First-principles data

| Compound | Symmetry | Theory | Calculated direct band gap [eV] |
|---|---|---|---|
| SnPbTe₂ | P4/mmm | r2SCAN+rVV10 | 0.13 |
| Sn₂SrO₅ | P4₂/mnm | r2SCAN | 2.23 |